Calculated properties

hexagonal PbTa3S6 [P63/mcm], r2SCAN structure by r2SCAN + Boltzmann transport with a constant mean free path (remark: not checked against measurements) -> transverse ordinary magnetoresistance Δρ/ρ_0 (three-axis mean, B × mean free path = 100 T·nm) 1.5 %, transverse ordinary magnetoresistance Δρ/ρ_0 (three-axis mean, B × mean free path = 1000 T·nm) 36 %, longitudinal orbital MR (three-axis average, field × mean free path = 100 T nm) 0.090 %, longitudinal orbital MR (three-axis average, field × mean free path = 1000 T nm) 0.56 %
orthorhombic ZrPtSi [Pnma], r2SCAN structure, axes b < a < c by HSE06 + Boltzmann transport with a constant mean free path (remark: not checked against measurements; its Fermi surface is small, so slight doping could change this greatly) -> transverse ordinary magnetoresistance Δρ/ρ_0 (three-axis mean, B × mean free path = 100 T·nm) 4.6 %, transverse ordinary magnetoresistance Δρ/ρ_0 (three-axis mean, B × mean free path = 1000 T·nm) 160 %, longitudinal orbital MR (three-axis average, field × mean free path = 100 T nm) 1.1 %, longitudinal orbital MR (three-axis average, field × mean free path = 1000 T nm) 16 %
Hg [Im-3m], r2SCAN structure by LAK + Boltzmann transport with a constant mean free path (remark: not checked against measurements; the lattice has imaginary phonons at 295 K in one or more functionals) -> transverse ordinary magnetoresistance Δρ/ρ_0 (three-axis mean, B × mean free path = 100 T·nm) 0.92 %, transverse ordinary magnetoresistance Δρ/ρ_0 (three-axis mean, B × mean free path = 1000 T·nm) 45 %, longitudinal orbital MR (three-axis average, field × mean free path = 100 T nm) 0.44 %, longitudinal orbital MR (three-axis average, field × mean free path = 1000 T nm) 16 %
Chevrel-phase Mo3S4, r2SCAN structure by PBEsol + Boltzmann transport with a constant mean free path (remark: not checked against measurements) -> transverse ordinary magnetoresistance Δρ/ρ_0 (three-axis mean, B × mean free path = 100 T·nm) 1.9 %, transverse ordinary magnetoresistance Δρ/ρ_0 (three-axis mean, B × mean free path = 1000 T·nm) 53 %, longitudinal orbital MR (three-axis average, field × mean free path = 100 T nm) 0.98 %, longitudinal orbital MR (three-axis average, field × mean free path = 1000 T nm) 23 %
rhombohedral Y4Rh9Si5 [R-3m], r2SCAN structure by r2SCAN + Boltzmann transport with a constant mean free path (remark: not checked against measurements) -> transverse ordinary magnetoresistance Δρ/ρ_0 (three-axis mean, B × mean free path = 100 T·nm) 4.0 %, transverse ordinary magnetoresistance Δρ/ρ_0 (three-axis mean, B × mean free path = 1000 T·nm) 78 %, longitudinal orbital MR (three-axis average, field × mean free path = 100 T nm) 1.7 %, longitudinal orbital MR (three-axis average, field × mean free path = 1000 T nm) 33 %
tetragonal LaIr2B2C [I4/mmm], r2SCAN structure by HSE06 + Boltzmann transport with a constant mean free path (remark: not checked against measurements) -> transverse ordinary magnetoresistance Δρ/ρ_0 (three-axis mean, B × mean free path = 100 T·nm) 0.93 %, transverse ordinary magnetoresistance Δρ/ρ_0 (three-axis mean, B × mean free path = 1000 T·nm) 21 %, longitudinal orbital MR (three-axis average, field × mean free path = 100 T nm) 0.40 %, longitudinal orbital MR (three-axis average, field × mean free path = 1000 T nm) 9.3 %
tetragonal La2BiN [P4/nmm], r2SCAN structure by r2SCAN + Boltzmann transport with a constant mean free path (remark: not checked against measurements; without dispersion, so weakly bound layers or chains may lie too far apart; its Fermi surface is small, so slight doping could change this greatly; it has a gap, or nearly one, in some functional, so may be no metal) -> transverse ordinary magnetoresistance Δρ/ρ_0 (three-axis mean, B × mean free path = 100 T·nm) 4.5 %, transverse ordinary magnetoresistance Δρ/ρ_0 (three-axis mean, B × mean free path = 1000 T·nm) 120 %, longitudinal orbital MR (three-axis average, field × mean free path = 100 T nm) 0.58 %, longitudinal orbital MR (three-axis average, field × mean free path = 1000 T nm) 3.4 %
Laves phase Mg2Cu3Si, r2SCAN structure by PBEsol + Boltzmann transport with a constant mean free path (remark: not checked against measurements) -> transverse ordinary magnetoresistance Δρ/ρ_0 (three-axis mean, B × mean free path = 100 T·nm) 2.0 %, transverse ordinary magnetoresistance Δρ/ρ_0 (three-axis mean, B × mean free path = 1000 T·nm) 49 %, longitudinal orbital MR (three-axis average, field × mean free path = 100 T nm) 0.76 %, longitudinal orbital MR (three-axis average, field × mean free path = 1000 T nm) 19 %
rock-salt LuS [Fm-3m], r2SCAN structure by HSE06 + Boltzmann transport with a constant mean free path (remark: not checked against measurements) -> transverse ordinary magnetoresistance Δρ/ρ_0 (three-axis mean, B × mean free path = 100 T·nm) 0.52 %, transverse ordinary magnetoresistance Δρ/ρ_0 (three-axis mean, B × mean free path = 1000 T·nm) 9.4 %, longitudinal orbital MR (three-axis average, field × mean free path = 100 T nm) 0.26 %, longitudinal orbital MR (three-axis average, field × mean free path = 1000 T nm) 1.9 %
hexagonal SrGaSn [P63/mmc], r2SCAN structure by r2SCAN+SOC + Boltzmann transport with a constant mean free path (remark: not checked against measurements) -> transverse ordinary magnetoresistance Δρ/ρ_0 (three-axis mean, B × mean free path = 100 T·nm) 2.5 %, transverse ordinary magnetoresistance Δρ/ρ_0 (three-axis mean, B × mean free path = 1000 T·nm) 56 %, longitudinal orbital MR (three-axis average, field × mean free path = 100 T nm) 0.27 %, longitudinal orbital MR (three-axis average, field × mean free path = 1000 T nm) 5.5 %
hexagonal CaZnSn [P63/mmc], r2SCAN structure by HSE06 + Boltzmann transport with a constant mean free path (remark: not checked against measurements; its Fermi surface is small, so slight doping could change this greatly) -> transverse ordinary magnetoresistance Δρ/ρ_0 (three-axis mean, B × mean free path = 100 T·nm) 3.7 %, transverse ordinary magnetoresistance Δρ/ρ_0 (three-axis mean, B × mean free path = 1000 T·nm) 180 %, longitudinal orbital MR (three-axis average, field × mean free path = 100 T nm) 0.72 %, longitudinal orbital MR (three-axis average, field × mean free path = 1000 T nm) 10 %
monoclinic CrP2 [C2/m], r2SCAN structure, axes b < c < a by PBEsol + Boltzmann transport with a constant mean free path (remark: not checked against measurements) -> transverse ordinary magnetoresistance Δρ/ρ_0 (three-axis mean, B × mean free path = 100 T·nm) 0.39 %, transverse ordinary magnetoresistance Δρ/ρ_0 (three-axis mean, B × mean free path = 1000 T·nm) 24 %, longitudinal orbital MR (three-axis average, field × mean free path = 100 T nm) 0.15 %, longitudinal orbital MR (three-axis average, field × mean free path = 1000 T nm) 6.4 %
Zr5Ni4Al [P4/m], r2SCAN structure by LAK + Boltzmann transport with a constant mean free path (remark: not checked against measurements) -> transverse ordinary magnetoresistance Δρ/ρ_0 (three-axis mean, B × mean free path = 100 T·nm) 1.2 %, transverse ordinary magnetoresistance Δρ/ρ_0 (three-axis mean, B × mean free path = 1000 T·nm) 39 %, longitudinal orbital MR (three-axis average, field × mean free path = 100 T nm) 0.58 %, longitudinal orbital MR (three-axis average, field × mean free path = 1000 T nm) 14 %
tetragonal Cu2As [P4/nmm], r2SCAN structure by HSE06 + Boltzmann transport with a constant mean free path (remark: not checked against measurements) -> transverse ordinary magnetoresistance Δρ/ρ_0 (three-axis mean, B × mean free path = 100 T·nm) 1.1 %, transverse ordinary magnetoresistance Δρ/ρ_0 (three-axis mean, B × mean free path = 1000 T·nm) 31 %, longitudinal orbital MR (three-axis average, field × mean free path = 100 T nm) 0.46 %, longitudinal orbital MR (three-axis average, field × mean free path = 1000 T nm) 13 %
MnP-type PdSi, r2SCAN structure, axes b < a < c by HSE06 + Boltzmann transport with a constant mean free path (remark: not checked against measurements) -> transverse ordinary magnetoresistance Δρ/ρ_0 (three-axis mean, B × mean free path = 100 T·nm) 1.4 %, transverse ordinary magnetoresistance Δρ/ρ_0 (three-axis mean, B × mean free path = 1000 T·nm) 30 %, longitudinal orbital MR (three-axis average, field × mean free path = 100 T nm) 0.47 %, longitudinal orbital MR (three-axis average, field × mean free path = 1000 T nm) 10 %
Cu3Au-type Ni3Sn, r2SCAN structure by r2SCAN + Boltzmann transport with a constant mean free path (remark: not checked against measurements) -> transverse ordinary magnetoresistance Δρ/ρ_0 (three-axis mean, B × mean free path = 100 T·nm) 1.2 %, transverse ordinary magnetoresistance Δρ/ρ_0 (three-axis mean, B × mean free path = 1000 T·nm) 40 %, longitudinal orbital MR (three-axis average, field × mean free path = 100 T nm) 0.29 %, longitudinal orbital MR (three-axis average, field × mean free path = 1000 T nm) 4.3 %
γ''-NbNi3 [I4/mmm], r2SCAN structure by HSE06 + Boltzmann transport with a constant mean free path (remark: not checked against measurements) -> transverse ordinary magnetoresistance Δρ/ρ_0 (three-axis mean, B × mean free path = 100 T·nm) 0.22 %, transverse ordinary magnetoresistance Δρ/ρ_0 (three-axis mean, B × mean free path = 1000 T·nm) 14 %, longitudinal orbital MR (three-axis average, field × mean free path = 100 T nm) 0.17 %, longitudinal orbital MR (three-axis average, field × mean free path = 1000 T nm) 11 %
cubic Li2IrGa [F-43m], r2SCAN structure by r2SCAN + Boltzmann transport with a constant mean free path (remark: not checked against measurements) -> transverse ordinary magnetoresistance Δρ/ρ_0 (three-axis mean, B × mean free path = 100 T·nm) 0.55 %, transverse ordinary magnetoresistance Δρ/ρ_0 (three-axis mean, B × mean free path = 1000 T·nm) 20 %, longitudinal orbital MR (three-axis average, field × mean free path = 100 T nm) 0.23 %, longitudinal orbital MR (three-axis average, field × mean free path = 1000 T nm) 5.3 %
monoclinic La3Ge3Cl2 [C2/m], r2SCAN structure, axes b < c < a by LAK + Boltzmann transport with a constant mean free path (remark: not checked against measurements; without dispersion, so weakly bound layers or chains may lie too far apart) -> transverse ordinary magnetoresistance Δρ/ρ_0 (three-axis mean, B × mean free path = 100 T·nm) 2.6 %, transverse ordinary magnetoresistance Δρ/ρ_0 (three-axis mean, B × mean free path = 1000 T·nm) 56 %, longitudinal orbital MR (three-axis average, field × mean free path = 100 T nm) 1.5 %, longitudinal orbital MR (three-axis average, field × mean free path = 1000 T nm) 20 %
monoclinic Rb3Cu8Se6 [C2/m], r2SCAN structure, axes b < c < a by r2SCAN+SOC + Boltzmann transport with a constant mean free path (remark: not checked against measurements) -> transverse ordinary magnetoresistance Δρ/ρ_0 (three-axis mean, B × mean free path = 100 T·nm) 1.8 %, transverse ordinary magnetoresistance Δρ/ρ_0 (three-axis mean, B × mean free path = 1000 T·nm) 53 %, longitudinal orbital MR (three-axis average, field × mean free path = 100 T nm) 1.5 %, longitudinal orbital MR (three-axis average, field × mean free path = 1000 T nm) 37 %
simple cubic Sb, r2SCAN structure by LAK + Boltzmann transport with a constant mean free path (remark: not checked against measurements; without dispersion, so weakly bound layers or chains may lie too far apart; the lattice has imaginary phonons at 295 K in one or more functionals) -> transverse ordinary magnetoresistance Δρ/ρ_0 (three-axis mean, B × mean free path = 100 T·nm) 0.82 %, transverse ordinary magnetoresistance Δρ/ρ_0 (three-axis mean, B × mean free path = 1000 T·nm) 22 %, longitudinal orbital MR (three-axis average, field × mean free path = 100 T nm) 0.14 %, longitudinal orbital MR (three-axis average, field × mean free path = 1000 T nm) 3.2 %
BaIr2In9 [P6/mmm], r2SCAN structure by HSE06 + Boltzmann transport with a constant mean free path (remark: not checked against measurements) -> transverse ordinary magnetoresistance Δρ/ρ_0 (three-axis mean, B × mean free path = 100 T·nm) 1.1 %, transverse ordinary magnetoresistance Δρ/ρ_0 (three-axis mean, B × mean free path = 1000 T·nm) 40 %, longitudinal orbital MR (three-axis average, field × mean free path = 100 T nm) 0.49 %, longitudinal orbital MR (three-axis average, field × mean free path = 1000 T nm) 16 %
tetragonal Cs5Hg19 [I4/m], r2SCAN structure by LAK + Boltzmann transport with a constant mean free path (remark: not checked against measurements) -> transverse ordinary magnetoresistance Δρ/ρ_0 (three-axis mean, B × mean free path = 100 T·nm) 6.8 %, transverse ordinary magnetoresistance Δρ/ρ_0 (three-axis mean, B × mean free path = 1000 T·nm) 100 %, longitudinal orbital MR (three-axis average, field × mean free path = 100 T nm) 2.6 %, longitudinal orbital MR (three-axis average, field × mean free path = 1000 T nm) 28 %
tetragonal YNi2P2 [I4/mmm], r2SCAN structure by r2SCAN + Boltzmann transport with a constant mean free path (remark: not checked against measurements) -> transverse ordinary magnetoresistance Δρ/ρ_0 (three-axis mean, B × mean free path = 100 T·nm) 0.62 %, transverse ordinary magnetoresistance Δρ/ρ_0 (three-axis mean, B × mean free path = 1000 T·nm) 17 %, longitudinal orbital MR (three-axis average, field × mean free path = 100 T nm) 0.47 %, longitudinal orbital MR (three-axis average, field × mean free path = 1000 T nm) 13 %
La3Sn7 [Cmmm], r2SCAN structure, axes a < c < b by r2SCAN+SOC + Boltzmann transport with a constant mean free path (remark: not checked against measurements) -> transverse ordinary magnetoresistance Δρ/ρ_0 (three-axis mean, B × mean free path = 100 T·nm) 5.9 %, transverse ordinary magnetoresistance Δρ/ρ_0 (three-axis mean, B × mean free path = 1000 T·nm) 120 %, longitudinal orbital MR (three-axis average, field × mean free path = 100 T nm) 2.8 %, longitudinal orbital MR (three-axis average, field × mean free path = 1000 T nm) 37 %
NbS3-HP, r2SCAN structure, axes b < a < c by LAK + Boltzmann transport with a constant mean free path (remark: not checked against measurements; without dispersion, so weakly bound layers or chains may lie too far apart) -> transverse ordinary magnetoresistance Δρ/ρ_0 (three-axis mean, B × mean free path = 100 T·nm) 2.2 %, transverse ordinary magnetoresistance Δρ/ρ_0 (three-axis mean, B × mean free path = 1000 T·nm) 140 %, longitudinal orbital MR (three-axis average, field × mean free path = 100 T nm) 1.2 %, longitudinal orbital MR (three-axis average, field × mean free path = 1000 T nm) 36 %
NaGe6As6 [C2/m], r2SCAN structure, axes b < c < a by PBEsol + Boltzmann transport with a constant mean free path (remark: not checked against measurements) -> transverse ordinary magnetoresistance Δρ/ρ_0 (three-axis mean, B × mean free path = 100 T·nm) 2.2 %, transverse ordinary magnetoresistance Δρ/ρ_0 (three-axis mean, B × mean free path = 1000 T·nm) 62 %, longitudinal orbital MR (three-axis average, field × mean free path = 100 T nm) 1.1 %, longitudinal orbital MR (three-axis average, field × mean free path = 1000 T nm) 24 %
Y2B3C2 [Cmmm], r2SCAN structure, axes a < c < b by PBEsol + Boltzmann transport with a constant mean free path (remark: not checked against measurements) -> transverse ordinary magnetoresistance Δρ/ρ_0 (three-axis mean, B × mean free path = 100 T·nm) 0.88 %, transverse ordinary magnetoresistance Δρ/ρ_0 (three-axis mean, B × mean free path = 1000 T·nm) 31 %, longitudinal orbital MR (three-axis average, field × mean free path = 100 T nm) 0.51 %, longitudinal orbital MR (three-axis average, field × mean free path = 1000 T nm) 13 %
C40 NbSi2 [P6222], r2SCAN structure by PBEsol + Boltzmann transport with a constant mean free path (remark: not checked against measurements) -> transverse ordinary magnetoresistance Δρ/ρ_0 (three-axis mean, B × mean free path = 100 T·nm) 0.63 %, transverse ordinary magnetoresistance Δρ/ρ_0 (three-axis mean, B × mean free path = 1000 T·nm) 27 %, longitudinal orbital MR (three-axis average, field × mean free path = 100 T nm) 0.49 %, longitudinal orbital MR (three-axis average, field × mean free path = 1000 T nm) 21 %
tetragonal Sc2MgGa2 [P4/mbm], r2SCAN structure by r2SCAN + Boltzmann transport with a constant mean free path (remark: not checked against measurements) -> transverse ordinary magnetoresistance Δρ/ρ_0 (three-axis mean, B × mean free path = 100 T·nm) 2.1 %, transverse ordinary magnetoresistance Δρ/ρ_0 (three-axis mean, B × mean free path = 1000 T·nm) 44 %, longitudinal orbital MR (three-axis average, field × mean free path = 100 T nm) 1.2 %, longitudinal orbital MR (three-axis average, field × mean free path = 1000 T nm) 22 %
Li2AgSn [F-43m], r2SCAN structure by r2SCAN+SOC + Boltzmann transport with a constant mean free path (remark: not checked against measurements) -> transverse ordinary magnetoresistance Δρ/ρ_0 (three-axis mean, B × mean free path = 100 T·nm) 0.49 %, transverse ordinary magnetoresistance Δρ/ρ_0 (three-axis mean, B × mean free path = 1000 T·nm) 21 %, longitudinal orbital MR (three-axis average, field × mean free path = 100 T nm) 0.44 %, longitudinal orbital MR (three-axis average, field × mean free path = 1000 T nm) 17 %
hexagonal CsK2 [P63/mmc], r2SCAN structure by r2SCAN+SOC + Boltzmann transport with a constant mean free path (remark: not checked against measurements) -> transverse ordinary magnetoresistance Δρ/ρ_0 (three-axis mean, B × mean free path = 100 T·nm) 7.4 %, transverse ordinary magnetoresistance Δρ/ρ_0 (three-axis mean, B × mean free path = 1000 T·nm) 130 %, longitudinal orbital MR (three-axis average, field × mean free path = 100 T nm) 2.9 %, longitudinal orbital MR (three-axis average, field × mean free path = 1000 T nm) 34 %